DFT results

Q: What does DFT-PBEsol give for In2ZnNi6Sc3 (Immm)?
A: The shear modulus (Hill average) is 53.94 GPa, the Young's modulus (Hill average) is 142.9 GPa, the highest zone-centre vibration of the computed cell is 264.6 cm⁻¹, the energy of mixing from ScNi2In and ScNi2Zn in the Fm-3m structure is 6.461 meV/atom, the Poisson's ratio (Hill average) is 0.325 and the longitudinal speed of sound in a polycrystal is 5.237 km/s.

Task: estimate the DFT-PBEsol result for Ti6SeO5 (P-62m).
Answer: shear modulus (Hill average) 132.4 GPa, Young's modulus (Hill average) 329.9 GPa, highest zone-centre vibration of the computed cell 489.2 cm⁻¹, energy of mixing from TiO and TiSe in the P-6m2 structure 234.4 meV/atom, Poisson's ratio (Hill average) 0.246 and longitudinal speed of sound in a polycrystal 8.235 km/s

Q: What does PET-OMAD-S (machine-learned potential) give for MgCdPt2In2 (P-4m2)?
A: The shear modulus (Hill average) is 19.88 GPa, the Young's modulus (Hill average) is 55.61 GPa, the elastic constant C11 is 116.3 GPa, the elastic constant C12 is 78.85 GPa, the elastic constant C13 is 78.20 GPa and the elastic constant C33 is 118.9 GPa.

Q: What does DFT-PBEsol give for AlIn2GaN4 (I-4)?
A: The shear modulus (Hill average) is 78.81 GPa, the Young's modulus (Hill average) is 203.6 GPa, the elastic constant C11 is 227.3 GPa, the elastic constant C12 is 133.0 GPa and the elastic constant C13 is 134.2 GPa.

Q: What does SevenNet-0 (machine-learned potential) give for Zr2CO (R-3m)?
A: The shear modulus (Hill average) is 81.17 GPa, the Young's modulus (Hill average) is 214.0 GPa, the elastic constant C11 is 321.9 GPa, the elastic constant C12 is 147.8 GPa, the elastic constant C13 is 141.5 GPa and the elastic constant C33 is 270.8 GPa.

Task: estimate the PET-OMAD-S (machine-learned potential) result for Ga4AlSr (P6/mmm).
Answer: shear modulus (Hill average) 20.49 GPa, Young's modulus (Hill average) 53.89 GPa, Poisson's ratio (Hill average) 0.315, longitudinal speed of sound in a polycrystal 3.745 km/s, transverse speed of sound in a polycrystal 1.946 km/s and elastic Debye temperature 238.4 K

Q: What does SevenNet-0 (machine-learned potential) give for Hf3C2P (P-3m1)?
A: The shear modulus (Hill average) is 109.5 GPa, the Young's modulus (Hill average) is 272.6 GPa, the elastic constant C11 is 316.2 GPa, the elastic constant C12 is 87.74 GPa, the elastic constant C13 is 127.1 GPa and the elastic constant C33 is 291.1 GPa.

Q: What does PET-MAD-S 1.6 (machine-learned potential) give for GaSrBa (F-43m)?
A: The shear modulus (Hill average) is 8.67 GPa, the Young's modulus (Hill average) is 22.01 GPa, the elastic constant C11 is 40.15 GPa, the elastic constant C12 is 3.80 GPa, the elastic constant C44 is 5.01 GPa and the Poisson's ratio (Hill average) is 0.270.

Q: What does PET-OMat-S (machine-learned potential) give for RhIrMnW (I-4m2) (remark: not the ground state)?
A: The shear modulus (Hill average) is 131.0 GPa, the Young's modulus (Hill average) is 318.6 GPa, the elastic constant C11 is 275.0 GPa, the elastic constant C12 is 95.88 GPa, the elastic constant C13 is 151.8 GPa and the elastic constant C33 is 382.0 GPa.

Task: estimate the EAM (force field) result for CuPd2Fe (P4/mmm).
Answer: shear modulus (Hill average) 47.32 GPa, Young's modulus (Hill average) 129.6 GPa, elastic constant C11 245.5 GPa, elastic constant C12 105.4 GPa, elastic constant C13 150.7 GPa and elastic constant C33 181.6 GPa

Task: estimate the MACE-MPA-0 (machine-learned potential) result for Y4N2O3 (C2/m).
Answer: shear modulus (Hill average) 53.90 GPa, Young's modulus (Hill average) 138.7 GPa, Poisson's ratio (Hill average) 0.287, longitudinal speed of sound in a polycrystal 6.027 km/s, transverse speed of sound in a polycrystal 3.294 km/s and elastic Debye temperature 433.7 K

Q: What does DFT-PBEsol give for IrCo3Sb4Te4 (R3)?
A: The shear modulus (Hill average) is 79.48 GPa, the Young's modulus (Hill average) is 194.5 GPa, the highest zone-centre vibration of the computed cell is 250.3 cm⁻¹, the energy of mixing from IrSbTe and CoSbTe in the P213 structure is 7.545 meV/atom, the Poisson's ratio (Hill average) is 0.224 and the longitudinal speed of sound in a polycrystal is 4.882 km/s.

Task: estimate the PET-OMAD-S (machine-learned potential) result for AgYSr2Se4 (P2/m).
Answer: shear modulus (Hill average) 23.18 GPa, Young's modulus (Hill average) 60.73 GPa, Poisson's ratio (Hill average) 0.310, longitudinal speed of sound in a polycrystal 3.933 km/s, transverse speed of sound in a polycrystal 2.063 km/s and elastic Debye temperature 231.2 K

Task: estimate the DFT-r2SCAN result for ScInCu2O4 (P2/m).
Answer: shear modulus (Hill average) 40.51 GPa, Young's modulus (Hill average) 110.9 GPa, Poisson's ratio (Hill average) 0.369, longitudinal speed of sound in a polycrystal 5.974 km/s and transverse speed of sound in a polycrystal 2.723 km/s

Task: estimate the PET-MAD-S 1.6 (machine-learned potential) result for InBSb2 (P-4m2).
Answer: shear modulus (Hill average) 30.29 GPa, Young's modulus (Hill average) 78.10 GPa, elastic constant C11 94.70 GPa, elastic constant C12 37.81 GPa, elastic constant C13 46.53 GPa and elastic constant C33 107.6 GPa

Task: estimate the SevenNet-0 (machine-learned potential) result for Sn3Ge2Si (I-4m2).
Answer: shear modulus (Hill average) 15.69 GPa, Young's modulus (Hill average) 42.62 GPa, elastic constant C11 71.97 GPa, elastic constant C12 38.13 GPa, elastic constant C13 40.19 GPa and elastic constant C33 69.07 GPa

Task: estimate the PET-OMAD-S (machine-learned potential) result for Ga2PtSrSi (I4mm).
Answer: shear modulus (Hill average) 36.19 GPa, Young's modulus (Hill average) 94.75 GPa, elastic constant C11 112.7 GPa, elastic constant C12 57.82 GPa, elastic constant C13 67.49 GPa and elastic constant C33 142.3 GPa

Q: What does DFT-PBEsol give for MgAsSe2Br (C2/m)?
A: The shear modulus (Hill average) is 19.17 GPa, the Young's modulus (Hill average) is 47.23 GPa, the Poisson's ratio (Hill average) is 0.232, the longitudinal speed of sound in a polycrystal is 3.445 km/s and the transverse speed of sound in a polycrystal is 2.035 km/s.

Q: What does PET-MAD-S 1.6 (machine-learned potential) give for AgSrBa (I4mm)?
A: The shear modulus (Hill average) is 10.87 GPa, the Young's modulus (Hill average) is 27.48 GPa, the elastic constant C11 is 38.94 GPa, the elastic constant C12 is 9.01 GPa, the elastic constant C13 is 10.38 GPa and the elastic constant C33 is 37.34 GPa.

Q: What does DFT-PBEsol give for PbSnHf2O8 (C2)?
A: The shear modulus (Hill average) is 38.15 GPa, the Young's modulus (Hill average) is 107.3 GPa, the highest zone-centre vibration of the computed cell is 681.2 cm⁻¹, the energy of mixing from HfSnO4 and HfPbO4 in the C2/c structure is 6.787 meV/atom, the Poisson's ratio (Hill average) is 0.406 and the longitudinal speed of sound in a polycrystal is 4.991 km/s.

Q: What does SevenNet-l3i5 (machine-learned potential) give for Pt6Nb2TaMg3 (Cmmm)?
A: The shear modulus (Hill average) is 42.83 GPa, the Young's modulus (Hill average) is 115.9 GPa, the highest zone-centre vibration of the computed cell is 304.1 cm⁻¹, the energy of mixing from MgTaPt2 and MgNbPt2 in the P4/mmm structure is -2.500 meV/atom, the Poisson's ratio (Hill average) is 0.353 and the longitudinal speed of sound in a polycrystal is 3.754 km/s.

Task: estimate the PET-OMAD-S (machine-learned potential) result for alpha-MgSO4.
Answer: shear modulus (Hill average) 51.88 GPa, Young's modulus (Hill average) 124.7 GPa, Poisson's ratio (Hill average) 0.202, longitudinal speed of sound in a polycrystal 6.811 km/s, transverse speed of sound in a polycrystal 4.161 km/s and elastic Debye temperature 612.9 K

Task: estimate the optB88-vdW result for RhLaLiSb (F-43m).
Answer: shear modulus (Hill average) 38.04 GPa, Young's modulus (Hill average) 99.59 GPa, elastic constant C11 137.8 GPa, elastic constant C12 61.46 GPa and elastic constant C44 37.96 GPa

Q: What does PET-OMat-S (machine-learned potential) give for Mn2SiMoC4 (P3m1)?
A: The shear modulus (Hill average) is 55.30 GPa, the Young's modulus (Hill average) is 152.8 GPa, the elastic constant C11 is 302.7 GPa, the elastic constant C12 is 157.6 GPa, the elastic constant C13 is 156.4 GPa and the elastic constant C33 is 408.0 GPa.

Q: What does MACE-MPA-0 (machine-learned potential) give for GaAlMg2Li2O6 (C2)?
A: The shear modulus (Hill average) is 106.7 GPa, the Young's modulus (Hill average) is 257.7 GPa, the Poisson's ratio (Hill average) is 0.208, the longitudinal speed of sound in a polycrystal is 8.549 km/s, the transverse speed of sound in a polycrystal is 5.191 km/s and the elastic Debye temperature is 823.4 K.

Task: estimate the DFT-HSE06 result for LiSePS (Pm).
Answer: shear modulus (Hill average) 22.16 GPa, Young's modulus (Hill average) 53.77 GPa, Poisson's ratio (Hill average) 0.213, longitudinal speed of sound in a polycrystal 4.370 km/s, transverse speed of sound in a polycrystal 2.638 km/s and elastic Debye temperature 323.0 K

Q: What does PET-OMAD-S (machine-learned potential) give for ScInO3 (R3c)?
A: The shear modulus (Hill average) is 62.87 GPa, the Young's modulus (Hill average) is 167.6 GPa, the elastic constant C11 is 280.9 GPa, the elastic constant C12 is 148.7 GPa, the elastic constant C13 is 123.9 GPa and the elastic constant C33 is 191.0 GPa.

Task: estimate the SevenNet-0 (machine-learned potential) result for Co2IrLa (C2/m).
Answer: shear modulus (Hill average) 24.88 GPa, Young's modulus (Hill average) 69.27 GPa, elastic constant C11 190.7 GPa, elastic constant C12 125.8 GPa, elastic constant C13 60.90 GPa and elastic constant C33 131.5 GPa

Task: estimate the EAM (force field) result for Ni5PdCu2 (I4/mmm).
Answer: shear modulus (Hill average) 67.58 GPa, Young's modulus (Hill average) 176.6 GPa, elastic constant C11 263.7 GPa, elastic constant C12 65.40 GPa, elastic constant C13 126.6 GPa and elastic constant C33 203.0 GPa

Q: What does PET-OMat-S (machine-learned potential) give for PdBaGe2 (R-3m)?
A: The shear modulus (Hill average) is 20.53 GPa, the Young's modulus (Hill average) is 55.11 GPa, the elastic constant C11 is 106.0 GPa, the elastic constant C12 is 63.97 GPa, the elastic constant C13 is 29.34 GPa and the elastic constant C33 is 82.70 GPa.

Task: estimate the PET-OMAD-S (machine-learned potential) result for Sc3S (Cmcm).
Answer: shear modulus (Hill average) 44.41 GPa, Young's modulus (Hill average) 111.1 GPa, Poisson's ratio (Hill average) 0.251, longitudinal speed of sound in a polycrystal 6.072 km/s, transverse speed of sound in a polycrystal 3.500 km/s and elastic Debye temperature 432.7 K

Task: estimate the DFT (LDA) result for CsRbK2Se2 (P4mm).
Answer: shear modulus (Hill average) 9.05 GPa, Young's modulus (Hill average) 23.88 GPa, elastic constant C11 35.29 GPa, elastic constant C12 10.93 GPa and elastic constant C13 17.45 GPa